DFT results

formula, system, functional, remark, C_Q(¹¹⁵In) [MHz], EFG asymmetry parameter η
amorphous InGaZnO4 (cooled at 270 K/ps), "In atom (with a share of the trapped electrons; neighbours O at 2.07, 2.07 and 2.14 Å; nearest metal In at 2.66 Å; 2.84 Å from the defect) at an O vacancy holding one H (charge -1; as H on metal; the missing O was bonded to 1 In, 1 Ga and 1 Zn; nearest metals Zn at 1.5 Å, Ga at 2.0 Å, In at 2.8 Å, In at 3.2 Å and Ga at 3.3 Å)", r²SCAN, "such values missed their lab check, which had only other elements; a learned potential made the glass; it may ionize in a larger cell; metals trap two of the electrons, and in HSE06 such forms are almost never as stable as charge +1", 266, 0.35